Formula	Case	Method	Shortest bond from adsorbate Co to surface Co [Å]	Shortest adsorbate-to-substrate N–Co bond distance [Å]	Shortest adsorbate-to-substrate O–Co bond distance [Å]	Co–N bond length in the adsorbate [Å]	d_max(C-N) within the adsorbate [Å]	Adsorbate C–C bond length [Å]
CoO(Me-amd) adsorbed on Co(0001)	Me-amd: N,N'-dimethylacetamidinate	rev-vdW-DF2	2.22	2.00	1.92	1.90	1.48	1.51